DFT results

Calculations on La$_3$PtIn$_{11}$ (No. 123) with DFT-r2SCAN yield a states at the Fermi level per eV per atom of its element (La 5d) of 0.51, a states at the Fermi level per eV per atom of its element (La 4f) of 0.14, a states at the Fermi level per eV per atom of its element (Pt 5d) of 0.22, a states at the Fermi level per eV per atom of its element (In 5s) of 0.084 and a states at the Fermi level per eV per atom of its element (In 5p) of 0.28.

With r2SCAN+rVV10, we obtain for CuAuTe$_2$ (No. 122) a states at the Fermi level per eV per atom of its element (Cu 3d) of 0.32, a states at the Fermi level per eV per atom of its element (Au 5d) of 0.33, a states at the Fermi level per eV per atom of its element (Te 5s) of 0.017 and a states at the Fermi level per eV per atom of its element (Te 5p) of 0.91.

Calculations on Y$_6$GeBi$_2$Te$_3$ (No. 12) with r2SCAN+rVV10 yield a states at the Fermi level per eV per atom of its element (Te 5p) of 0.065.

Calculations on La4Pt2In (Pbam) with DFT-r2SCAN yield a states at the Fermi level per eV per atom of its element (La 5d) of 0.74, a states at the Fermi level per eV per atom of its element (La 4f) of 0.080, a states at the Fermi level per eV per atom of its element (Pt 5d) of 0.14, a states at the Fermi level per eV per atom of its element (In 5s) of 0.035 and a states at the Fermi level per eV per atom of its element (In 5p) of 0.40.

Calculations on Sc$_4$Sn$_2$CN (No. 164) with DFT-r2SCAN yield a states at the Fermi level per eV per atom of its element (Sc 3d) of 0.63, a states at the Fermi level per eV per atom of its element (Sn 5s) of 0.022, a states at the Fermi level per eV per atom of its element (Sn 5p) of 0.22, a states at the Fermi level per eV per atom of its element (C 2p) of 0.018 and a states at the Fermi level per eV per atom of its element (N 2p) of 0.021.

Calculations on La$_2$Pd$_4$GaAs$_3$ (No. 115) with DFT-r2SCAN yield a states at the Fermi level per eV per atom of its element (As 4p) of 0.39.

Calculations on Au$_7$In$_2$Bi (No. 65) with DFT-r2SCAN yield a states at the Fermi level per eV per atom of its element (Au 5d) of 0.084, a states at the Fermi level per eV per atom of its element (In 5s) of 0.11, a states at the Fermi level per eV per atom of its element (In 5p) of 0.43, a states at the Fermi level per eV per atom of its element (Bi 6s) of 0.011 and a states at the Fermi level per eV per atom of its element (Bi 6p) of 0.64.

Calculations on Fe3Ru (Pmmn) with DFT-r2SCAN yield a states at the Fermi level per eV per atom of its element (Fe 3d) of 0.73 and a states at the Fermi level per eV per atom of its element (Ru 4d) of 1.03.

With r2SCAN+rVV10, we obtain for La2NF2 (P-3m1) a states at the Fermi level per eV per atom of its element (La 5d) of 0.68, a states at the Fermi level per eV per atom of its element (La 4f) of 0.13, a states at the Fermi level per eV per atom of its element (N 2p) of 0.033 and a states at the Fermi level per eV per atom of its element (F 2p) of 0.034.

Calculations on MnAl$_5$ (No. 140) with DFT-r2SCAN yield a states at the Fermi level per eV per atom of its element (Mn 3d) of 0.84 and a states at the Fermi level per eV per atom of its element (Al 3p) of 0.30.

Calculations on MgPt$_3$B (No. 5) with DFT-r2SCAN yield a states at the Fermi level per eV per atom of its element (Pt 5d) of 0.24 and a states at the Fermi level per eV per atom of its element (B 2p) of 0.25.

Calculations on La4Ge2Bi (I-42d) with DFT-r2SCAN yield a states at the Fermi level per eV per atom of its element (La 5d) of 0.94, a states at the Fermi level per eV per atom of its element (La 4f) of 0.079, a states at the Fermi level per eV per atom of its element (Ge 4s) of 0.007, a states at the Fermi level per eV per atom of its element (Ge 4p) of 0.11, a states at the Fermi level per eV per atom of its element (Bi 6s) of 0.007 and a states at the Fermi level per eV per atom of its element (Bi 6p) of 0.096.

With DFT-r2SCAN, we obtain for Ca$_5$Pd$_3$ (No. 140) a states at the Fermi level per eV per atom of its element (Ca 3d) of 0.39 and a states at the Fermi level per eV per atom of its element (Pd 4d) of 0.097.

Calculations on AuSbO$_3$ (No. 12) with DFT-r2SCAN yield a states at the Fermi level per eV per atom of its element (Au 5d) of 0.075, a states at the Fermi level per eV per atom of its element (Sb 5s) of 0.014, a states at the Fermi level per eV per atom of its element (Sb 5p) of 0.001 and a states at the Fermi level per eV per atom of its element (O 2p) of 0.011.

Calculations on Sr2MgPt2In3 (Cm) with DFT-r2SCAN yield a states at the Fermi level per eV per atom of its element (Sr 4d) of 0.35, a states at the Fermi level per eV per atom of its element (Pt 5d) of 0.18, a states at the Fermi level per eV per atom of its element (In 5s) of 0.050 and a states at the Fermi level per eV per atom of its element (In 5p) of 0.51.

With r2SCAN+U, we obtain for Sr$_3$Nb$_2$MoO$_9$ (No. 164) a states at the Fermi level per eV per atom of its element (Sr 4d) of 0.030, a states at the Fermi level per eV per atom of its element (Nb 4d) of 0.77, a states at the Fermi level per eV per atom of its element (Mo 4d) of 0.16 and a states at the Fermi level per eV per atom of its element (O 2p) of 0.035.

With r2SCAN+U, we obtain for Ag$_3$Ni$_3$PtO$_8$ (No. 12) a states at the Fermi level per eV per atom of its element (Ag 4d) of 0.15, a states at the Fermi level per eV per atom of its element (Ni 3d) of 0.24, a states at the Fermi level per eV per atom of its element (Pt 5d) of 0.14 and a states at the Fermi level per eV per atom of its element (O 2p) of 0.25.

Calculations on YPdPtAg (No. 47) with DFT-r2SCAN yield a states at the Fermi level per eV per atom of its element (Y 4d) of 0.13, a states at the Fermi level per eV per atom of its element (Pd 4d) of 0.094, a states at the Fermi level per eV per atom of its element (Pt 5d) of 0.091 and a states at the Fermi level per eV per atom of its element (Ag 4d) of 0.033.

With DFT-r2SCAN, we obtain for LaZr$_4$S$_8$ (No. 166) a states at the Fermi level per eV per atom of its element (La 5d) of 0.27, a states at the Fermi level per eV per atom of its element (La 4f) of 0.13, a states at the Fermi level per eV per atom of its element (Zr 4d) of 0.67 and a states at the Fermi level per eV per atom of its element (S 3p) of 0.081.

Calculations on Y$_3$In$_2$Te$_6$ (No. 12) with r2SCAN+rVV10 yield a states at the Fermi level per eV per atom of its element (Y 4d) of 0.28, a states at the Fermi level per eV per atom of its element (In 5s) of 0.72, a states at the Fermi level per eV per atom of its element (In 5p) of 0.021, a states at the Fermi level per eV per atom of its element (Te 5s) of 0.017 and a states at the Fermi level per eV per atom of its element (Te 5p) of 0.26.

Calculations on Y2Zn2Ge3 (Cmcm) with DFT-r2SCAN yield a states at the Fermi level per eV per atom of its element (Y 4d) of 0.26, a states at the Fermi level per eV per atom of its element (Zn 3d) of 0.007, a states at the Fermi level per eV per atom of its element (Ge 4s) of 0.019 and a states at the Fermi level per eV per atom of its element (Ge 4p) of 0.15.

Calculations on CoTi$_6$N$_4$ (No. 63) with DFT-r2SCAN yield a states at the Fermi level per eV per atom of its element (Co 3d) of 0.68, a states at the Fermi level per eV per atom of its element (Ti 3d) of 0.65 and a states at the Fermi level per eV per atom of its element (N 2p) of 0.082.

Calculations on Zr$_2$TiNiIr$_2$Al$_3$ (No. 38) with DFT-r2SCAN yield a states at the Fermi level per eV per atom of its element (Zr 4d) of 0.36, a states at the Fermi level per eV per atom of its element (Ti 3d) of 0.41, a states at the Fermi level per eV per atom of its element (Ni 3d) of 0.26, a states at the Fermi level per eV per atom of its element (Ir 5d) of 0.25 and a states at the Fermi level per eV per atom of its element (Al 3p) of 0.24.

With DFT-r2SCAN, we obtain for VCoRuRh (No. 47) a states at the Fermi level per eV per atom of its element (V 3d) of 0.63, a states at the Fermi level per eV per atom of its element (Co 3d) of 0.71, a states at the Fermi level per eV per atom of its element (Ru 4d) of 0.87 and a states at the Fermi level per eV per atom of its element (Rh 4d) of 0.47.

With DFT-r2SCAN, we obtain for CuAg$_4$Zn$_5$ (No. 123) a states at the Fermi level per eV per atom of its element (Cu 3d) of 0.066, a states at the Fermi level per eV per atom of its element (Ag 4d) of 0.036 and a states at the Fermi level per eV per atom of its element (Zn 3d) of 0.005.

Calculations on AgSeS (P2/m) with DFT-r2SCAN yield a states at the Fermi level per eV per atom of its element (Ag 4d) of 0.22, a states at the Fermi level per eV per atom of its element (Se 4p) of 0.48 and a states at the Fermi level per eV per atom of its element (S 3p) of 0.56.

With r2SCAN+rVV10, we obtain for Rb3Tl2S4 (C2/c) a states at the Fermi level per eV per atom of its element (Tl 6s) of 0.51, a states at the Fermi level per eV per atom of its element (Tl 6p) of 0.069 and a states at the Fermi level per eV per atom of its element (S 3p) of 0.47.

With DFT-r2SCAN, we obtain for BaSr$_2$In$_3$ (No. 123) a states at the Fermi level per eV per atom of its element (Ba 5d) of 0.48, a states at the Fermi level per eV per atom of its element (Sr 4d) of 0.40, a states at the Fermi level per eV per atom of its element (In 5s) of 0.043 and a states at the Fermi level per eV per atom of its element (In 5p) of 0.68.

With DFT-r2SCAN, we obtain for YZr$_3$N$_4$ (No. 65) a states at the Fermi level per eV per atom of its element (Y 4d) of 0.26, a states at the Fermi level per eV per atom of its element (Zr 4d) of 0.52 and a states at the Fermi level per eV per atom of its element (N 2p) of 0.096.

Calculations on Y$_8$RhZn$_2$ (No. 12) with DFT-r2SCAN yield a states at the Fermi level per eV per atom of its element (Y 4d) of 0.66, a states at the Fermi level per eV per atom of its element (Rh 4d) of 0.31 and a states at the Fermi level per eV per atom of its element (Zn 3d) of 0.013.

With r2SCAN+rVV10, we obtain for InSn$_2$Se$_3$ (No. 71) a states at the Fermi level per eV per atom of its element (In 5s) of 0.39, a states at the Fermi level per eV per atom of its element (In 5p) of 0.096, a states at the Fermi level per eV per atom of its element (Sn 5s) of 0.043, a states at the Fermi level per eV per atom of its element (Sn 5p) of 0.12 and a states at the Fermi level per eV per atom of its element (Se 4p) of 0.16.

With DFT-r2SCAN, we obtain for VW2Mo (Fm-3m) a states at the Fermi level per eV per atom of its element (V 3d) of 0.47, a states at the Fermi level per eV per atom of its element (W 5d) of 0.28 and a states at the Fermi level per eV per atom of its element (Mo 4d) of 0.29.